Simulation summary

[rev-vdW-DF2] Ti(CH3CH(CH3)O)4 adsorbed on Si-terminated C54-TiSi2(111) precovered with 3.3 N(CH3)2 per nm², 1.82 nm² cell: Bader charge on the adsorbate (net) = -0.05 e, Δφ on adsorption = 0.21 eV, highest adsorbate normal-mode frequency (harmonic approximation) = 3022 cm^-1
[r2SCAN on HSE06 geometries] monoclinic ZrO2 (P21/c), N on O's site next to N on O's site, charge +1, spin 1/2, on the O site with 3 Zr at a mean 2.09 Å and the O site with 3 Zr at a mean 2.09 Å, about C1 symmetry, nucleus: Zr with 5 O at 2.10 to 2.19 Å and 2 N at 2.11 to 2.21 Å, 2.11 Å from the atom with the most spin (remark: the isotropic part is numerically unsure by about 3 MHz; the isotropic part lacks core polarization; in a test radical the isotropic part was over 25% off the all-electron value): ⁹¹Zr Fermi contact term A_iso = 5.60 MHz
[rev-vdW-DF2] RhH(CO)4(a) → Rh(CO)4(a) + H(a) on the Rh(111) surface with a preadsorbed oxygen density of 7.9 atoms/nm², supercell area of 1.01 nm² (remark: this method missed its lab check on clean surfaces' barriers; the layer rearranges into a higher form than its reference, and a lower one may exist; the search may have missed a lower arrangement of the layer; the saddle is mainly another motion than the bond's breaking): apparent activation barrier, referenced to the gas-phase reactant = -1.56 eV
[optB88-vdW//rev-vdW-DF2] SiH2/IrSi(011) (b < a < c setting, Si-terminated) with 15.3 Si/nm² preadsorbed, supercell area of 1.57 nm² (remark: the same calculation in rev-vdW-DF2 missed its lab check on clean surfaces; the surface itself rearranges; an adsorbed state may be short-lived; the layer is metastable): ΔΔE_ads vs. clean surface (positive = weaker binding) = 0.42 eV
[r2SCAN] In-Zn-O in the amorphous phase (In:Zn at. ratio 5:1), O atom (bonded to 4 In; 3.30 Å from the defect) at an O vacancy with one H 2.1 Å away (charge -1; as H on metal; the missing O was bonded to 3 In; the metals nearest to the vacant site are In at 1.7 Å, In at 1.8 Å, In at 2.2 Å, In at 3.6 Å and In at 3.9 Å) (remark: not checked against measurements; a learned potential made the glass; the structure isn't a minimum in HSE06; metals trap two of the electrons, and in HSE06 such forms are almost never as stable as charge +1; without the cell's charged background, about 0.2 eV higher per unit of positive charge; with the core hole its sign may differ): O 1s XPS binding energy shift (initial-state approximation) referenced to the mean of all O sites in the defect-free film = -0.10 eV, O 1s binding energy shift without final-state effects, relative to the same atom in the absence of the defect = -0.16 eV
[r2SCAN] hafnon (HfSiO4), B–Y defect pair (B_Si–Y_Hf), lowest-energy configuration for each charge state (remark: the pair may not be bound; not checked against measurements): charge-state transition level (−1/−2) referenced to the VBM = 0.87 eV, pressure coefficient of ε(-1/-2) − EV = 4 meV/GPa, linear pressure coefficient of E_CBM − ε(-1/-2) = 20 meV/GPa
[collision theory for hard spheres 5 Å across] gas-phase abstraction Ru(dmbd)(CO)3 + F → Ru(CH3C(CH2)C(CH2)CH2)(CO)3 + HF, dmbd: 2,3-dimethylbutadiene (remark: not checked against measurements; no saddle was found, and the real rate may be far lower): upper bound on log10(k∞/cm³ molecule⁻¹ s⁻¹) at 100 °C = -9.3, upper bound on log10(k∞/cm³ molecule⁻¹ s⁻¹) at 200 °C = -9.2, upper bound on log10(k∞/cm³ molecule⁻¹ s⁻¹) at 300 °C = -9.2, upper bound on log10(k∞/cm³ molecule⁻¹ s⁻¹) at 400 °C = -9.2
[HSE06] 3C-SiC, Ga dopant on a Si site (Ga_Si), 3C polytype, charge 0, spin 1/2, about C3v symmetry, nucleus: Ga with 4 C at 1.98 to 2.11 Å, part of the defect, 2.11 Å from the atom with the most spin (remark: the isotropic part lacks core polarization): Fermi contact term for ⁶⁹Ga = -153 MHz, Ga-69 dipolar hyperfine constant A_dip (A∥ = A_iso + 2A_dip) = 30.0 MHz
[HSE06] boron interstitial close to the SiO2/Si3N4 interface, 1.1 Å into the amorphous Si3N4 from interface 2, bonded to 1 N + 2 O at charge +3, bonded to 1 N + 1 O + 1 Si at charge -1 (remark: one site in one model; includes a wider rearrangement of the stack; its rebonding leaves an atom further out short of a bond; the defect moves or rebonds away from this site; this method missed its lab check): U_eff (q = +2) = -1.25 eV, U_eff (q = +1) = 2.29 eV
[r2SCAN+rVV10 on r2SCAN geometries] cobalt interstitial in amorphous SrTiO3, q = +1, EF = Eg/2 above the VBM, average of the lowest-energy sites of all cells (remark: not checked against measurements; a learned potential made the glass): insertion energy relative to bulk Co = 0.46 eV, solution energy relative to an isolated Co atom = -4.43 eV
[HSE06 ΔSCF on r2SCAN+rVV10 geometries] bare Ge(100) p(2×2) surface with tilted dimers, C atom (bonded to 3 H and Al, and to Ge of the surface) of intact adsorbed AlMe3, 0.78 nm⁻² coverage (remark: its lab check passed, but had no case like this; at best metastable, as a reacted form is lower): BE(C 1s) relative to E_vac of the surface prior to adsorption (single-line experimental calibration) = 289.31 eV
[RPBE on rescaled r2SCAN geometries] Cu (Fm-3m), Rh-F pair (Rh on Cu's site and F on Cu's site), 108-site supercell, 4.02 Å apart, on lattice sites 3.57 Å apart, sharing no host neighbours (remark: the same calculation in r2SCAN missed its lab check on indium's pairs in Cu and Ag): E_bind (> 0 attractive, < 0 repulsive) = 0.006 eV
[PBEsol ΔSCF on r2SCAN+rVV10 geometries] clean (111) surface of palladium, surface Pd atom (bonded to 9 Pd, and to O of the adsorbate; 0.1 Å above the adsorbate-free surface's top heavy atom) beside intact adsorbed EtOH, 0.95 nm⁻² coverage: Pd 3d5/2 BE (vs. EF, one-point calibration to experiment) = 334.94 eV, Pd 3d5/2 core-level shift with respect to the substrate line = -0.15 eV
[HISS + transition-state theory with a kT/h prefactor] missing O atom near the SiO2-on-4H-SiC interface on the polar faces (model 3), 0.6 Å into the amorphous SiO2 from interface 2, the C face, (000-1), of 4H-SiC against SiO2, total charge 0, reaction: Si-C + H2O → Si-OH + H-C (remark: one path at one site in one model; the bonds that change differ from those named; may include a change elsewhere in the stack; not checked against measurements): order of magnitude, log10(k/s⁻¹), of the forward rate with zero-point vibrational energy correction at 125 °C = -25.6, order of magnitude, log10(k/s⁻¹), of the forward rate with zero-point vibrational energy correction at 400 °C = -9.6, log10(k_rev/s⁻¹) with zero-point energy correction at 125 °C = -28.0, log10(k_rev/s⁻¹) with zero-point energy correction at 400 °C = -11.1
[r2SCAN+rVV10] ZrO2 in the tetragonal P42/nmc structure with La replacing 12.5% of the cations, charge-balanced by vacancies on 3.12% of the O sites, in-plane cell vectors of the polar phase's (001) plane scaled by +2% biaxial strain, own orientation of lowest energy, one special quasi-random Zr28La4O62 cell (remark: the tetragonal cell is distorted, and is tetragonal only on average): σin-plane, mean (+ tensile, − compressive) = 6.3 GPa
[CCSD(T)//ωB97X-D3(BJ)] gas-phase dissociation Mo(MeCp)(CO) → Mo(MeCp) + CO (remark: not checked against measurements; some of this molecule's thresholds have a large triples correction; a ground state's spin is unsure): D_0 = 2.35 eV
[transition-state theory with Eckart tunneling on ωB97M-V//ωB97X-D3(BJ)] ligand redistribution Ta(CH3O)5(g) + AlCl3(g) → Ta(CH3O)4Cl(g) + Al(CH3O)Cl2(g) (remark: not checked against measurements; in ωB97M-V at 300 °C it's limited by collisions, so only an upper bound; overstated, as the saddle lies below the reactants; the pair may be trapped as a complex): log10 of the per-collision reaction probability at 100 °C in the high-pressure limit = 0.0, log10 of the per-collision reaction probability at 200 °C in the high-pressure limit = 0.0, log10 of the per-collision reaction probability at 300 °C in the high-pressure limit = 0.0, log10 of the per-collision reaction probability at 400 °C in the high-pressure limit = 0.0
[rev-vdW-DF2//r2SCAN+rVV10] chlorinated (-111)-oriented slab of monoclinic HfO2 with 9.2 × 10¹⁴ chlorine atoms per cm², reaction Hf(SCH3)2* + Cl* + CH3SH(g) → Hf(SCH3)3* + HCl(g) at a top Hf atom (originally bonded to 4 O and 3 Cl), 1.31 nm² supercell (remark: not checked against measurements; includes the strain of a crowded layer; may include a rearrangement of the surface): ΔE_uptake of the ligand = 0.35 eV
[r2SCAN ΔSCF on r2SCAN+rVV10 geometries] uncovered (111) face of Y2O3 in its bixbyite form, O atom (in CHO2; bonded to C, and to Y of the surface) of reacted HCOOH (split into CHO2 (on Y) and H (on O)), 0.52 nm⁻² coverage (remark: its lab check passed, but had no case like this; other products may be lower; less sure, as electrons probably drifted into a level that the hole pulls down): BE(O 1s) relative to E_vac of the surface prior to adsorption (single-line experimental calibration) = 537.11 eV, O 1s core-level shift with respect to the substrate line = 3.30 eV, final-state contribution to the O 1s core-level shift relative to the substrate peak = 1.44 eV
[r2SCAN+rVV10] wurtzite-type AlN(0001) layer contacted on both sides by grounded TaC(110) electrodes, 8 cation planes thick, rock-salt TaC strained to fit the film, abrupt single-domain model, at the interface that the polarization points away from (remark: not checked against measurements; an electrode reconstructed): interlayer spacing between the last cation layer of the film and the first electrode layer = 2.55 angstrom, buckling of the first electrode layer = 0.86 angstrom, areal charge density σ of the nearer electrode half from Bader analysis = 3.77 e/nm², mean Bader charge q_Bader of the film's outermost N = -2.15 e, furthest extent of the film's nitrogen beyond its last cation layer towards the electrode = 0.82 angstrom
[transition-state theory on r2SCAN+rVV10] amorphous CaMgSi2O6, reaction Mg-O + NH3 → Mg-NH2 + H-O of one molecule with one Mg-O bond, at one 1.96 Å bond picked as typical, with the attacked Mg bonded to 4 O, and the leaving O to 1 Si, 1 Mg and 1 Ca at angles of 104° and 127° to the bond (remark: not checked against measurements; a learned potential made the glass; other bonds change too; includes the molecule's move from another atom, where it may react more easily; the attacked bond doesn't fully break; no tunnelling or back reaction): lg A at 25 °C (prefactor A in s⁻¹, incl. ZPVE contribution) = 13.8, lg A at 400 °C (prefactor A in s⁻¹, incl. ZPVE contribution) = 13.3, lg A at 900 °C (prefactor A in s⁻¹, incl. ZPVE contribution) = 13.2
[transition-state theory with Eckart tunneling on PW6B95-D3(BJ)//ωB97X-D3(BJ)] the gas-phase ligand exchange SiH2I2 + SiCl(CH3)3 → SiH2ClI + SiI(CH3)3 (remark: not checked against measurements): decadic logarithm of the reaction rate constant in cm³ per molecule per second at 100 °C in the high-pressure limit = -37.3, decadic logarithm of the reaction rate constant in cm³ per molecule per second at 200 °C in the high-pressure limit = -32.6, decadic logarithm of the reaction rate constant in cm³ per molecule per second at 300 °C in the high-pressure limit = -29.5, decadic logarithm of the reaction rate constant in cm³ per molecule per second at 400 °C in the high-pressure limit = -27.3
[r2SCAN+rVV10] layered hexagonal (held flat) GaN with Zn on 12.5% of the cation sites and W on 4.17% of the cation sites, stress-free, one quasi-random Ga40Zn6W2N48 cell: average effective coordination number of N = 3.5, average bond distance of N to its bonded neighbors = 1.945 angstrom
[optB88-vdW//rev-vdW-DF2] reaction ZrCl4* + AlI2* → AlClI2* + ZrCl3* on Al-terminated D023-ZrAl3(110) (remark: this method puts whole depositions too far uphill): reaction energy relative to isolated adsorbed species, without coadsorbate interactions = 0.56 eV
[TASK] interstitial O near the SiO2/Si0.75Ge0.25(001) interface, with Si0.75Ge0.25 strained to match Si, 8.5 Å into the Si0.75Ge0.25 from interface 1, bonded to 2 Si at charge 0 (remark: one site in one model; shallow levels aren't counted): stable charge state q for EF anywhere in the Si0.75Ge0.25 band gap = 0.00 e
[LDA] polar orthorhombic (Pca21) Hf0.5Zr0.5O2, clamped to the polar phase's (101) plane at +2% biaxial strain, in its own lowest orientation, one quasi-random Hf16Zr16O64 cell (remark: not checked against measurements): energy relative to the polar orthorhombic Pca2_1 film = 0.0 meV per formula unit
[HSE06] wurtzite GaN (P63mc), Sc on Ga's site next to interstitial N, net spin 1 μB at charge 0 and 0 μB at charge -1: configuration coordinate displacement ΔQ for the 0/-1 transition = 3.26 amu^½ Å, max. atomic displacement, 0/-1 = 0.49 angstrom
[HSE06 on r2SCAN geometries] InGaZnO4 (R3m) with Re on 11.1% of the Zn sites (1.4×10²¹ cm⁻³), crystal with Ga and Zn in separate layers, periodic array of neutral dopants, at the undoped r2SCAN lattice, site symmetry 1, no spin-orbit coupling (remark: this method missed its lab check; another form is close in energy, and other methods may prefer it): theoretical bandgap shift of the undoped host with the same number of added electrons and a uniform compensating background = -0.130 eV, upward shift of the absorption onset energy (pristine host, same electron density, uniform neutralising background) = 1.257 eV, Drude effective mass of the pure host with as many conduction electrons on a homogeneous positive background = 0.443 m₀, intraband plasma frequency of the pure host at equal electron doping with a homogeneous neutralizing background = 2.06 eV
[r2SCAN] VN (P-6m2), vacancy-mediated Pd diffusion, substitutional on the N site, paired with a N vacancy, chemical potentials limited by the elemental phases or spontaneous vacancy formation, competing compounds neglected (remark: this method missed its lab check; an upper bound; diffusion in real samples may be far faster): Q with thermal equilibrium vacancies (V-rich limit) = 3.70 eV, Q with thermal equilibrium vacancies (N-rich limit) = 6.41 eV
[HSE06 on r2SCAN geometries] amorphous 3:1:1 indium-gallium-zinc oxide, O atom (bonded to 3 In and 1 Zn; 3.12 Å from the defect) at an O vacancy with one H 2.7 Å away (charge -1; as H on metal; the missing O was bonded to 4 In; the metals nearest to the vacant site are In at 1.9 Å, In at 2.3 Å, In at 2.6 Å, In at 2.7 Å and In at 2.8 Å) (remark: such values missed their lab check; a learned potential made the glass; it may ionize in a larger cell; metals trap two of the electrons, and in HSE06 such forms are almost never as stable as charge +1): electric quadrupole coupling constant C_Q of the O-17 nucleus = -2.67 MHz
[rev-vdW-DF2] adsorbed SiHCl2 on Ni–Si-terminated NiSi(010) (lattice constants ordered b < a < c) (remark: some starts fell apart, so it may be short-lived): Bader charge on the adsorbate (net) = -0.57 e, ΔΦ_ads at an area of 1.16 nm² per adsorbate = 0.19 eV, highest adsorbate normal-mode frequency (harmonic approximation) = 2139 cm^-1
[rev-vdW-DF2] (CH3)3CNH2(ads) on Cl-precovered Mo(110) with an Cl areal density of 8.0 × 10^14 cm⁻², supercell area of 1.12 nm² (remark: the layer rearranges into a higher form than its reference, and a lower one may exist): nearest-neighbour N_ads–Mo_surf distance = 2.39 angstrom, largest C-C bond length inside the adsorbate = 1.54 angstrom, d_C–N of the adsorbed species = 1.52 angstrom